Simulation summary

## PdNiGeSi in Pm, monoclinic
SevenNet-0 (machine-learned potential) results
formation energy: -0.5 eV/atom

## Pb2CaFeO4 in Pmmm
PBEsol results
formation energy: -1.3 eV/atom